Simulation summary

When Mn3O8Pb2 (C2/m) is calculated with r2SCAN+U+rVV10, the intralayer hole effective mass is 2.9 m_0, the m*_DOS,h is 2.2 m_0, the 300 K effective density of valence-band states NV is 8.3e+19 cm^-3, the energy separation to the next valence band of the same spin is 0.31 eV and the separation of the valence-band edges of the two spin channels is 0.02 eV. We ran r2SCAN meta-GGA on AcO12Pa3Rb4 (Im-3m) and found that its real part of the dielectric function at 633 nm is 1.4 and its imaginary relative permittivity (2nk) at 633 nm is 0.83.